Computed values

Crystal  Symmetry  Case  Method  Result  measured
cobalt  Cmcm  spins ferromagnetic  HSE12  average DOS within approximately ±0.4 eV of the Fermi level 0.179 states/eV per atom; DOS spin polarization near EF 1.61 %; maximum local spin moment 2.125 μB  Co (phase not stated): ordered moment 1.71 μB (for Co, spin moment, 3d plus 4s, neutron diffraction)
Al3In3P5Sb  P3m1  +3% biaxial strain in the (10-10) plane  r2SCAN  average DOS within approximately ±0.4 eV of the Fermi level 0.083 states/eV per atom; elastic strain energy 17.96 meV per atom; average in-plane normal stress (+ tensile, − compressive) 3.856 GPa  -
AlIrO4  I41md  +2% uniaxial strain along [110]  r2SCAN  average DOS within approximately ±0.4 eV of the Fermi level 0.311 states/eV per atom; elastic strain energy 2.049 meV per atom; uniaxial stress (+ tensile, − compressive) 3.535 GPa  -
ordered MgYRh2Sn0.5Si1.5  P-1  P-1 order with 42% unlike pairs  HSE06  average DOS within approximately ±0.4 eV of the Fermi level 0.348 states/eV per atom  -
AuMgPtTa  P4mm  -  PBEsol  average DOS within approximately ±0.4 eV of the Fermi level 0.565 states/eV per atom  -
ordered Cu5Al0.5In0.5  P-62m  -1% biaxial strain in the (0001) plane  PBEsol  average DOS within approximately ±0.4 eV of the Fermi level 0.279 states/eV per atom; elastic strain energy 2.406 meV per atom; average in-plane normal stress (+ tensile, − compressive) -3.143 GPa  -
CoV11  Immm  -  optB86b-vdW  average DOS within approximately ±0.4 eV of the Fermi level 1.306 states/eV per atom  -
Ba3Bi2C7  I4/mmm  -  PBEsol  average DOS within approximately ±0.4 eV of the Fermi level 0.803 states/eV per atom  -
Mn2Pt10AsP  I4/mmm  no spin  TPSS  average DOS within approximately ±0.4 eV of the Fermi level 1.361 states/eV per atom  -
W2Rh2CoAl5  P1  Cm order  PBEsol  average DOS within approximately ±0.4 eV of the Fermi level 0.440 states/eV per atom; ΔE relative to the C2/m configuration 0.901 meV per atom  -
AlBCo4  I422  spins 120° spiral  PBEsol  average DOS within approximately ±0.4 eV of the Fermi level 1.448 states/eV per atom; maximum local spin moment 0.625 μB; energy relative to the state initialized with parallel spins 56.33 meV per Co atom  -
S4Se4TiW3  P3m1  -  r2SCAN+D3(BJ)  average DOS within approximately ±0.4 eV of the Fermi level 0.127 states/eV per atom  -